DFT results

formula & space group & case & functional & result & measured \\
\hline
TaNbCN & Imm2 & (100) surface, 6.0 Å film & PBE & avg. NN distance rNN 2.111 Å; film thickness measured between the outermost atomic centers 4.326 Å; shortest interatomic distance d_min 2.023 Å & - \\
alpha-GeTe & R3m & (11-20) surface, 8.3 Å film & PBEsol & electron affinity 4.10 eV & GeTe (R3m): electron affinity 4.2 eV (2e+20 carriers per cm³, from Al-Al2O3-GeTe junction, tunnelling) \\